According to GFN1-xTB (tight binding), SnSi3C4 (space group Amm2) (+4.5% uniaxial strain along [001]) has a strain energy Es of 15.65 meV per atom and a uniaxial stress σ (positive in tension) of 9.793 GPa.

According to PET-OMat-S (machine-learned potential), Mg3ZnO4 (space group Pm-3m) (+2% biaxial strain in the (001) plane, other dimensions held) has a strain energy Es of 7.945 meV per atom and a ⟨σ∥⟩ (tension positive) of 6.141 GPa.

According to GGA-PBEsol, La2TiO5 (space group Pnma) (+1% biaxial strain in the (010) plane) has a strain energy Es of 1.610 meV per atom and a ⟨σ∥⟩ (tension positive) of 1.759 GPa.

At the PET-OMat-S (machine-learned potential) level, silica (SiO2) (space group P6_422, No. 181) (+4.5% biaxial strain in the (0001) plane, other dimensions held) shows a strain energy Es of 48.25 meV per atom and a ⟨σ∥⟩ (tension positive) of 11.51 GPa.

At the PET-MAD-S 1.6 (machine-learned potential) level, the copper gallium silicide CuGaSi (space group P4/nmm, No. 129) (-1.5% biaxial strain in the (001) plane) shows a strain energy Es of 1.709 meV per atom and a ⟨σ∥⟩ (tension positive) of -1.156 GPa.

According to GGA-PBE, ordered In2S2.5Se0.5 (space group C2, No. 5) (+2.4% biaxial strain in the (010) plane) has a strain energy Es of 6.470 meV per atom and a ⟨σ∥⟩ (tension positive) of 1.968 GPa.

According to SevenNet-0 (machine-learned potential), Si3C (space group P-4m2, No. 115) (+3.6% biaxial strain in the (001) plane, other dimensions held) (remark: doubtful: it relaxed to a cell whose proportions differ from the given one's by over 8%) has a strain energy Es of 24.84 meV per atom and a ⟨σ∥⟩ (tension positive) of 7.246 GPa.

According to PET-MAD-S 1.6 (machine-learned potential), the magnesium zinc oxide MgZn2O3 (space group P3m1, No. 156) (+1.5% biaxial strain in the (0001) plane, other dimensions held) has a strain energy Es of 5.363 meV per atom and a ⟨σ∥⟩ (tension positive) of 4.686 GPa.

According to PET-OMat-S (machine-learned potential), Zn3TlPAs2 (space group P-6m2, No. 187) (+1% biaxial strain in the (0001) plane, other dimensions held) has a strain energy Es of 1.657 meV per atom and a ⟨σ∥⟩ (tension positive) of 1.174 GPa.

At the GGA-PBEsol level, Al2NP (space group P3m1, No. 156) (+2.4% biaxial strain in the (0001) plane, other dimensions held) shows a strain energy Es of 13.48 meV per atom and a ⟨σ∥⟩ (tension positive) of 5.809 GPa.

At the GGA-PBEsol level, ordered Cd0.25Hg0.25Zn0.5Se (space group P3m1, No. 156) (+2% biaxial strain in the (0001) plane) shows a strain energy Es of 5.393 meV per atom and a ⟨σ∥⟩ (tension positive) of 1.771 GPa.

According to GFN1-xTB (tight binding), hexagonal gallium phosphide (+1.2% shear strain between [11-20] and [0001]) has a strain energy Es of 0.320 meV per atom and a shear stress of 0.382 GPa.

According to SevenNet-0 (machine-learned potential), ordered Sc0.875Al0.125N (space group C2/m, No. 12) (-1.2% uniaxial strain along [100]) has a strain energy Es of 1.261 meV per atom and a uniaxial stress σ (positive in tension) of -3.067 GPa.

At the rigid-ion Morse (force field) level, BaCaTi2O6 (space group Amm2) (-1% biaxial strain in the (001) plane) (remark: doubtful) shows a strain energy Es of 2.732 meV per atom and a ⟨σ∥⟩ (tension positive) of -3.672 GPa.

At the PET-OMat-S (machine-learned potential) level, the lithium calcium magnesium silicide Li4CaMgSi2 (space group R3m, No. 160) (-1% biaxial strain in the (0001) plane) shows a strain energy Es of 0.908 meV per atom and a ⟨σ∥⟩ (tension positive) of -0.695 GPa.

According to rigid-ion Morse (force field), scandium aluminate (ScAlO3) (space group R3c, No. 161) (-1.6% biaxial strain in the (0001) plane) has a strain energy Es of 8.045 meV per atom and a ⟨σ∥⟩ (tension positive) of -8.159 GPa.